hybrid DFT (HSE06) gives Co2CuAl3 [P4/mmm] a theoretical bandgap of 0.0 eV. HISS gives Hg7Cu [Cmmm, no. 65] a theoretical bandgap of 0.0 eV. DFT-PBEsol predicts that PdInF6 [P2/c, no. 13] has a volume per atom of 14 Å³/atom. HSE06+BSE predicts that CdBe2S3 [Cc, no. 9] has a reflectance (589 nm) of 19.27 % and a real refractive index (589 nm) of 2.565. DFT-PBEsol predicts that Ba3MoO6 [C2/m, no. 12] has a volume per atom of 17 Å³/atom. BEEF-vdW gives Rh3NiGa2 [P-3m1, no. 164] a DOS within ~0.2 eV of EF of 0.814 states/eV per atom, a DOS spin polarization near EF of -46.11 % and a maximum site-projected spin moment of 0.725 Bohr magnetons. optB88-vdW predicts that ZrSnSe2Te2 [P2/m, no. 10] (with the lattice vectors of TiSnSe2Te2) has a DOS within ~0.2 eV of EF of 0.497 states/eV per atom. GW (G₀W₀@HSE06) gives tantalum pentoxide [C2/m, no. 12] (+0.8% uniaxial deformation along [001]) a theoretical bandgap of 5.6 eV. In the lab, unstrained Ta2O5 (phase not stated) shows a band gap of 4.0 eV. SOGGA11 predicts that PbH3BrClF [Pnma, no. 62] (pressure: 4 GPa) has a hole effective mass (harmonic mean over directions) of 0.991 m_0. LAK predicts that CaMoF6 [Fm-3m, no. 225] has a net magnetic moment μ of 0.2 Bohr magnetons per atom. HISS gives SrFeRhAs2 [F222, no. 22] (ordered variant in I-4m2) a theoretical bandgap of 0.0 eV. hybrid DFT (HSE06) predicts that Ga3Al2P4Bi [R3m, no. 160] has a theoretical bandgap of 0.0 eV.